DFT results

Calculations on monoclinic VP4 [C2/c, monoclinic] with TM yield an electronic DOS in a window of about ±0.2 eV centered on the Fermi energy of 0.470 states/eV per atom.
With MS-B86bl, we obtain for tetragonal TaRu [P4/mmm, tetragonal] an electronic DOS in a window of about ±0.2 eV centered on the Fermi energy of 0.958 states/eV per atom and a Fermi-surface average of vF of 5.053 10⁵ m/s.
Calculations on trigonal ZrNb2SiC4 [P3m1, trigonal] with MS2 yield an electronic DOS in a window of about ±0.2 eV centered on the Fermi energy of 0.187 states/eV per atom.
Calculations on tetragonal Cu5Zn4In [P4/mmm, tetragonal] (+1.6% [110] uniaxial strain) with LDA (VWN) yield an electronic DOS in a window of about ±0.2 eV centered on the Fermi energy of 0.235 states/eV per atom.
Calculations on rhombohedral AuSn4Sb [R-3m, rhombohedral] with optB86b-vdW yield an electronic DOS in a window of about ±0.2 eV centered on the Fermi energy of 0.441 states/eV per atom.
Calculations on tetragonal Cu5SnSi [P4/mmm, tetragonal] (-2% [110] uniaxial strain) with PBEsol yield an electronic DOS in a window of about ±0.2 eV centered on the Fermi energy of 0.284 states/eV per atom, a strain-induced change in total energy of 1.691 meV atom⁻¹ and a uniaxial stress (+ tensile, − compressive) of -1.931 GPa.
Calculations on monoclinic SnGe4C [Cm, monoclinic] (ε = -1.5% along [001], all other strain components zero) with LAK yield an electronic DOS in a window of about ±0.2 eV centered on the Fermi energy of 0.081 states/eV per atom.
With PBEsol+SOC, we obtain for rhombohedral BaCoC2O6 [R-3m, rhombohedral] an electronic DOS in a window of about ±0.2 eV centered on the Fermi energy of 0.448 states/eV per atom, a largest single-site spin moment (m_max) of 2.580 Bohr magnetons and a largest orbital moment magnitude on any atom of 0.406 Bohr magnetons.
Calculations on tetragonal MnAg3 [I4/mmm, tetragonal] with PBEsol+SOC (remark: not the ground state) yield an electronic DOS in a window of about ±0.2 eV centered on the Fermi energy of 0.525 states/eV per atom, a largest single-site spin moment (m_max) of 4.007 Bohr magnetons and a largest orbital moment magnitude on any atom of 0.006 Bohr magnetons.
With r²SCAN+rVV10, we obtain for tetragonal MgInN [P4/nmm, tetragonal] an electronic DOS in a window of about ±0.2 eV centered on the Fermi energy of 0.532 states/eV per atom.
With PBEsol+SOC, we obtain for cubic Co7Pt [Fm-3m, cubic] (biaxially strained by +1% in the (001) plane) an electronic DOS in a window of about ±0.2 eV centered on the Fermi energy of 1.163 states/eV per atom, a largest single-site spin moment (m_max) of 1.766 Bohr magnetons and a largest orbital moment magnitude on any atom of 0.075 Bohr magnetons.
With LDA, we obtain for tetragonal ZrCoGa5 [P4/mmm, tetragonal] an electronic DOS in a window of about ±0.2 eV centered on the Fermi energy of 0.389 states/eV per atom.